{"formula": "Si-rich a-SiN:H with 13 at.% H (Si52N56H16 model)", "case": "reaction Si-Si + NH3 → Si-NH2 + H-Si of one molecule with one Si-Si bond, min. found across such bonds", "xc": "rev-vdW-DF2 on r²SCAN+rVV10 geometries", "remark": "the same calculation in r2SCAN+rVV10 missed its lab check on reaction energies; the glass is a bond-switching model", "reaction energy relative to the gas-phase molecule and the pristine glass (negative = exothermic) [eV]": -2.22}
{"formula": "dissociation of adsorbed CH2CHCHC into adsorbed CHCHCHC and H on Ir(100)", "xc": "RPBE//rev-vdW-DF2", "remark": "not checked against measurements", "reaction energy for separately adsorbed reactants and products [eV]": -0.34}
{"formula": "Hf(NH)Br3(a) → HfNBr3(a) + H(a) on HfN(100)-Hf/N", "xc": "r²SCAN+rVV10//rev-vdW-DF2", "remark": "this method puts whole depositions too far uphill", "reaction energy for separately adsorbed reactants and products [eV]": 0.14}
{"formula": "the reaction Rh(CH2CHCH2)* → Rh* + CH2CHCH2* on Al/Rh-terminated RhAl(110) precovered with 3.0 Cl per nm²", "case": "1.01 nm² cell", "xc": "rev-vdW-DF2", "remark": "this method puts whole depositions too far uphill; the layer rearranges into a higher form than its reference, and a lower one may exist", "reaction energy for separately adsorbed reactants and products [eV]": 0.17}